DFT results

Compound, Symmetry, System, Functional, Remark, Result
tetragonal C3 Nb1 Ta1 Ti1, "I4mm, #107", "tungsten incorporated on the tantalum sublattice (W_Ta), 1 of 5 replaced", GGA-PBE, -, average DOS within approximately ±0.4 eV of the Fermi level 0.318 states/eV per atom
NiCuO4, Imma, "(110) surface, 7.9 Å film", GGA-PBE, doubtful: it includes the strain energy of another functional's geometry, γ_surf 0.67 J m-2
monoclinic Al2 Ga3 In1 N6, "Cm, #8", -, SevenNet-0 (machine-learned potential), -, ΔE_f -0.70 eV atom⁻¹
rhombohedral ordered Cd₀.₅Zn₀.₅SiO₃, "R3, #146", "neutral silicon-site vacancy (V_Si) (site 2 of 2), periodic cell with 40 atoms", GGA-PBEsol, doubtful, net spin magnetization integrated over the cell 4 Bohr magnetons; maximum local spin moment 0.403 Bohr magnetons